DFT results

A Li substitutional on Zn in CdZn2S3 (Cc) (4a position with (x, y, z) = (0.0, 0.25, 0.5)) was studied in HSE06, where its (+1/−1) defect level above the top of the valence band equals 0.25 eV and its (+1/−1) defect level below the bottom of the conduction band equals 2.57 eV.

A random mixed crystal of CaZr0.625Sn0.375O3 (Pnma) was studied in r²SCAN, where its mean first-shell distance R for Sn–O pairs equals 2.07 angstrom and its mean first-shell distance R for Zr–O pairs equals 2.10 angstrom.

A dilute C substitutional on Si in Ti4GeSi7 (P-1) was studied in r²SCAN (remark: with a chemical potential of -0.05 eV for the replaced atom), where its solution energy referenced to the solute's elemental chemical potential equals 2.12 eV.

A F substitutional on C in 4H-SiC (P6_3mc) was studied in r²SCAN, where its (+3/+1) defect level above the top of the valence band equals 0.71 eV, its (+1/0) defect level above the top of the valence band equals 2.40 eV and its (0/−1) defect level above the top of the valence band equals 2.59 eV.

A K substitutional on Ba in Ba5Si2N6 (P2_12_12_1) (4a position with (x, y, z) = (0.17, 0.74, 0.23)) was studied in HSE06 (remark: further charges may be stable), where its (0/−1) defect level above the top of the valence band equals 0.55 eV and its (0/−1) defect level below the bottom of the conduction band equals 1.93 eV.

Within r²SCAN, a random mixed crystal of Zn0.5Ni0.5Pt (P4/mmm) is found to have a formation energy from the elements of -0.37 eV atom⁻¹.

Within r2SCAN+rVV10 with HSE06 band edges, a N substitutional on Se in CdZnSe2 (Cm) (2a position with (x, y, z) = (0.67, 0, 0.53)) is found to have a (0/−1) defect level above the top of the valence band of 0.08 eV and a (0/−1) defect level below the bottom of the conduction band of 1.77 eV.

A Ge-on-Ca antisite defect in post-titanite CaGe2O5 (growth conditions most conducive to defect formation) was studied in r2SCAN with HSE06 band edges, where its ΔE_f(q = +2) with the Fermi energy at the VBM equals -4.43 eV, its ΔE_f(q = +1) with the Fermi energy at the VBM equals -1.14 eV and its ΔE_f(q = 0) with the Fermi energy at the VBM equals 1.52 eV.